Computed values

Ar at the bcc Mo Σ19 (116)[1-10] symmetric tilt boundary, substituting on the most open Mo site, one solute atom per 0.61 nm² / DFT (r2SCAN) (remark: this method missed its lab check) / segregation energy from a substitutional site in bulk Mo (negative if bound): -2.91 eV